With r²SCAN, we obtain for an isolated Mo atom dissolved in bond-switching-generated amorphous SiO₂ of standard density (+2 charge state, Fermi level at the middle of the gap, averaged over supercells using the most stable site in each) (remark: not checked against measurements; the glass is a bond-switching model) a dissolution energy relative to bulk Mo of 5.05 eV and a solution energy relative to a free Mo atom of -0.57 eV.
Calculations on O bound to the B vacancy in HfB₂ (space group P6/mmm, hexagonal) (O coordinated by 1 B, vacancy formation energy included, O referenced to gas-phase O₂ and removed B to elemental B) with r²SCAN (remark: not checked against measurements) yield a dissolution energy neglecting zero-point vibrations of 1.82 eV and a zero-point-corrected energy of solution ΔE_sol of 1.87 eV.
Calculations on rhodium interstitial in amorphous TiSi₂O₆ (+3 charge state, Fermi level at the middle of the gap, averaged over supercells using the most stable site in each) with DD-PBE0 on r2SCAN geometries (remark: not checked against measurements; a learned potential made the glass) yield a solution energy relative to a free Rh atom of -1.76 eV.
Calculations on P bound to the Al vacancy in OsAl (space group Pm3̄m, cubic) (P adjacent to 8 Os and 6 Al, including the cost of creating the vacancy, PH₃ as P source with H₂ as by-product, elemental reservoir for the removed Al) with r2SCAN+rVV10 on rescaled r2SCAN geometries (remark: not checked against measurements) yield a dissolution energy neglecting zero-point vibrations of 0.16 eV and a ΔE_sol (with r2SCAN ZPE correction) of -0.04 eV.
With optB86b-vdW on r2SCAN geometries, we obtain for a hafnium substitutional on molybdenum in Mo₂C (space group Pbcn, orthorhombic) (remark: not checked against measurements) a heat of solution of hafnium (references: bulk Hf and bulk Mo) of -1.00 eV.
Calculations on iridium interstitial in amorphous Na₂Si₂O₅ (defect charge 0, energetically preferred site of each cell, arithmetic mean over cells) with r²SCAN (remark: not checked against measurements; a learned potential made the glass) yield a dissolution energy relative to bulk Ir of 3.83 eV and a solution energy relative to a free Ir atom of -3.27 eV.
Calculations on Cd on Pd's site in Pd2Si (space group P-62m) (the lowest of the inequivalent sites) with RPBE on r2SCAN geometries (remark: not checked against measurements) yield a heat of solution of cadmium (references: bulk Cd and bulk Pd) of 1.07 eV.
With PBEsol on r2SCAN geometries, we obtain for K on Ti's site in TiN (space group Fm-3m) (rich limits set by the pure elements or spontaneous vacancies, ignoring other compounds) (remark: not checked against measurements) a defect formation energy of dissolved K, Ti-rich chemical potentials, bulk K reference of 6.04 eV and a defect formation energy of dissolved K, N-rich chemical potentials, bulk K reference of 3.50 eV.
With RPBE on r2SCAN geometries, we obtain for a zinc substitutional on niobium in NbAl₃ (space group I4/mmm, tetragonal) (chemical-potential range limited by precipitation of the pure elements or by vacancies forming spontaneously, without other compounds as competing phases) (remark: not checked against measurements) a defect formation energy of dissolved Zn, Nb-rich chemical potentials, bulk Zn reference of 2.82 eV and a defect formation energy of dissolved Zn, Al-rich chemical potentials, bulk Zn reference of 1.14 eV.
With r2SCAN+rVV10 on rescaled r2SCAN geometries, we obtain for F trapped at a vacancy of N in Ti2CN (space group I41/amd) (F next to 6 Ti, including the vacancy's formation, F taken from F2 gas, removed N referred to the pure element) (remark: not checked against measurements) a dissolution energy neglecting zero-point vibrations of -0.97 eV and a ΔE_sol (with r2SCAN ZPE correction) of -0.95 eV.
With RPBE on r2SCAN geometries, we obtain for a potassium substitutional on ruthenium in RuTi (space group Pm3̄m, cubic) (remark: not checked against measurements) a heat of solution of potassium (references: bulk K and bulk Ru) of 7.56 eV.
With PBEsol on r2SCAN geometries, we obtain for Be on Co's site in CoSi2 (space group Fm-3m) (remark: not checked against measurements) a heat of solution of beryllium (references: bulk Be and bulk Co) of 1.51 eV.
With RPBE on r2SCAN geometries, we obtain for a bismuth substitutional on platinum in PtAl₂ (space group Fm3̄m, cubic) (remark: not checked against measurements) a heat of solution of bismuth (references: bulk Bi and bulk Pt) of 3.22 eV.
With PBEsol on r2SCAN geometries, we obtain for molybdenum interstitial in amorphous Na₂Si₂O₅ (+3 charge state, Fermi level at the middle of the gap, averaged over supercells using the most stable site in each) (remark: not checked against measurements; a learned potential made the glass) a dissolution energy relative to bulk Mo of 3.30 eV and a solution energy relative to a free Mo atom of -3.82 eV.
With r²SCAN, we obtain for Rh on C's site in ZrC (space group Fm-3m) (rich limits set by the pure elements or spontaneous vacancies, ignoring other compounds) (remark: not checked against measurements) a defect formation energy of dissolved Rh, Zr-rich chemical potentials, bulk Rh reference of 3.17 eV and a defect formation energy of dissolved Rh, C-rich chemical potentials, bulk Rh reference of 4.32 eV.
Calculations on iron interstitial in amorphous Si₃N₄ (+2 charge state, Fermi level at the middle of the gap, averaged over supercells using the most stable site in each) with r²SCAN (remark: not checked against measurements; a learned potential made the glass; the guest binds to a flaw of the glass in some cells) yield a dissolution energy relative to bulk Fe of 2.06 eV and a solution energy relative to a free Fe atom of -2.57 eV.
Calculations on manganese at an interstitial site in IrSi (space group Pnma, orthorhombic) with optB86b-vdW on r2SCAN geometries (remark: not checked against measurements) yield a dissolution energy of Mn, referenced to bulk Mn of 1.36 eV.
Calculations on an extra Co atom in organosilicate glass (SiCOH) with one methyl group to three Si (charge +2, Fermi level at mid-gap, mean over cells' lowest sites) with HSE06 on r2SCAN geometries (remark: not checked against measurements; the glass is a bond-switching model) yield a solution energy relative to a free Co atom of -0.37 eV.
Calculations on Br bound to the Rh vacancy in RhSi (space group Pnma, orthorhombic) (Br adjacent to 6 Si and 1 Rh, including the cost of creating the vacancy, HBr as Br source with H₂ as by-product, elemental reservoir for the removed Rh) with r2SCAN+rVV10 on rescaled r2SCAN geometries (remark: not checked against measurements) yield a dissolution energy neglecting zero-point vibrations of 5.56 eV and a ΔE_sol (with r2SCAN ZPE correction) of 5.57 eV.
Calculations on Rh on Si's site in MoSi2 (space group I4/mmm) with RPBE on r2SCAN geometries (remark: not checked against measurements; may not be converged with the cell's size) yield a heat of solution of rhodium (references: bulk Rh and bulk Si) of 2.39 eV.
With PBEsol on r2SCAN geometries, we obtain for lithium at an interstitial site in Ti₂AlN (space group P6₃/mmc, hexagonal) (remark: not checked against measurements) a dissolution energy of Li, referenced to bulk Li of 1.94 eV.
With PBEsol on r2SCAN geometries, we obtain for Ti on Ru's site in Ru2Al3 (space group I4/mmm) (rich limits set by the pure elements or spontaneous vacancies, ignoring other compounds) (remark: not checked against measurements) a defect formation energy of dissolved Ti, Ru-rich chemical potentials, bulk Ti reference of 0.87 eV and a defect formation energy of dissolved Ti, Al-rich chemical potentials, bulk Ti reference of -0.80 eV.
With optB86b-vdW on r2SCAN geometries, we obtain for iridium at an interstitial site in TiSi₂ (space group Fddd, orthorhombic) (remark: not checked against measurements) a dissolution energy of Ir, referenced to bulk Ir of 1.69 eV.
With r2SCAN+rVV10 on rescaled r2SCAN geometries, we obtain for boron at an interstitial site in Ni₂Al₃ (space group P3̄m1, trigonal) (lowest-energy site, B referenced to B₂H₆ with H₂ as by-product) (remark: not checked against measurements; the lowest interstitial has a host atom off its site, which may take a high barrier to reach; in the undisturbed crystal it would dissolve less, bind to vacancies more strongly and perhaps move faster) a dissolution energy neglecting zero-point vibrations of 1.68 eV and a ΔE_sol (with r2SCAN ZPE correction) of 1.29 eV.
Calculations on a zirconium substitutional on molybdenum in MoP (space group P6̄m2, hexagonal) with PBEsol on r2SCAN geometries (remark: not checked against measurements) yield a heat of solution of zirconium (references: bulk Zr and bulk Mo) of -0.66 eV.
With r²SCAN, we obtain for gold interstitial in amorphous Ir₄₅Ta₅₅ (inserted into the largest voids, then relaxed, average over sites) (remark: not checked against measurements; a learned potential made the glass) a dissolution energy relative to bulk Au of 0.72 eV and a solution energy at the transition state of the lowest-barrier hop (bulk Au reference) of 2.47 eV.
Calculations on cobalt interstitial in amorphous Al₃O₃N (+1 charge state, Fermi level at the middle of the gap, averaged over supercells using the most stable site in each) with PBEsol on r2SCAN geometries (remark: not checked against measurements; a learned potential made the glass) yield a dissolution energy relative to bulk Co of 2.20 eV and a solution energy relative to a free Co atom of -3.62 eV.
Calculations on Br bound to the Ni vacancy in Ni₃Al (space group Pm3̄m, cubic) (Br coordinated by 8 Ni and 4 Al, vacancy formation energy included, Br referenced to Br₂ gas and removed Ni to elemental Ni) with RPBE on rescaled r2SCAN geometries (remark: not checked against measurements; run without spin, though r2SCAN would give the crystal moments) yield a dissolution energy neglecting zero-point vibrations of 2.86 eV and a ΔE_sol (with r2SCAN ZPE correction) of 2.87 eV.
Calculations on one excess Co atom in organosilicate low-k dielectric (SiCOH) with 1/4 of bridges as CH₂ (+1 charge state, Fermi level at the middle of the gap, averaged over supercells using the most stable site in each) with r2SCAN+rVV10 on r2SCAN geometries (remark: not checked against measurements; the glass is a bond-switching model) yield a dissolution energy relative to bulk Co of 2.91 eV and a solution energy relative to a free Co atom of -1.98 eV.
Calculations on an added Ir atom in a-Si:H (H content 10 at.%) (+1 charge state, Fermi level at the middle of the gap, averaged over supercells using the most stable site in each) with PBEsol on r2SCAN geometries (remark: not checked against measurements; a learned potential made the glass; the glass settled further in some cells) yield a dissolution energy relative to bulk Ir of -0.90 eV and a solution energy relative to a free Ir atom of -9.28 eV.
With PBEsol on r2SCAN geometries, we obtain for a palladium substitutional on nickel in Ni₃Si (space group Pm3̄m, cubic) (chemical-potential range limited by precipitation of the pure elements or by vacancies forming spontaneously, without other compounds as competing phases) (remark: not checked against measurements) a defect formation energy of dissolved Pd, Ni-rich chemical potentials, bulk Pd reference of 0.43 eV and a defect formation energy of dissolved Pd, Si-rich chemical potentials, bulk Pd reference of -0.27 eV.
Calculations on a tantalum substitutional on vanadium in VN (space group P6̄m2, hexagonal) (chemical-potential range limited by precipitation of the pure elements or by vacancies forming spontaneously, without other compounds as competing phases) with PBEsol on r2SCAN geometries (remark: not checked against measurements) yield a defect formation energy of dissolved Ta, V-rich chemical potentials, bulk Ta reference of 0.58 eV and a defect formation energy of dissolved Ta, N-rich chemical potentials, bulk Ta reference of -2.18 eV.